DFT results

Compound & Space group & System & Functional & Result \\
\hline
perovskite O$_{3}$TiY & Pnma & neutral V$_{O}$, O-rich regime & r2SCAN+U & defect formation enthalpy ΔH$_{f}$ 6.7 eV \\
orthorhombic F$_{8}$Na$_{5}$Tl & Immm & - & G₀W₀@r2SCAN & one-shot GW band gap 7.82 eV \\